[transition-state theory on r2SCAN+rVV10] a-SiO2 (4.1 OH/nm²), tricarbonyl(trimethylenemethane)ruthenium adsorbed on a full inhibitor layer of (tert-butyl)(dimethylamino)dimethylsilane (bound by SiMe2(tBu)(NMe2) + H* → SiC6H15* + C2H7N; 2.1 per nm²), less one molecule per cell,, 1.45 nm² of surface per supercell (remark: not checked against measurements; one patch of a glass that a learned potential made; the slab has a lower form; with estimated vibrations): activation energy of non-dissociative desorption at 250 °C (Arrhenius) = 0.55 eV, log10 of the attempt frequency for molecular desorption in s⁻¹ at 250 °C = 17.6, log10(k_des/s⁻¹) for molecular desorption at 150 °C = 11.0, log10(k_des/s⁻¹) for molecular desorption at 250 °C = 12.3, log10(k_des/s⁻¹) for molecular desorption at 350 °C = 13.1
[transition-state theory on optB88-vdW//r2SCAN+rVV10] amorphous Si3N4 with 4.3 NH2 and 4.3 NH per nm², bis(ethylcyclopentadienyl)ruthenium adsorbed on a full inhibitor layer of 1,2,4-triazole (bound by triazole + NH2* → C2H2N3* + NH3; 3.4 per nm²), less one molecule per cell,, 1.16 nm² cell (remark: not checked against measurements; one patch of a glass that a learned potential made; the slab has a lower form; with estimated vibrations): activation energy of non-dissociative desorption at 250 °C (Arrhenius) = 1.25 eV, log10(k_des/s⁻¹) for molecular desorption at 150 °C = 3.4, log10(k_des/s⁻¹) for molecular desorption at 250 °C = 6.2, log10(k_des/s⁻¹) for molecular desorption at 350 °C = 8.1